Simulation summary

formula & symmetry & case & theory & result \\
\hline
BaCoRhAsP & C222 & 2 + 2 superlattice & r²SCAN & average distance between As and its 4 nearest neighbours 2.390 Å \\
Ga4P2SbAs & Pm & 2 + 2 superlattice & r²SCAN & average distance between As and its 4 nearest neighbours 2.454 Å; average distance between Sb and its 4 nearest neighbours 2.580 Å \\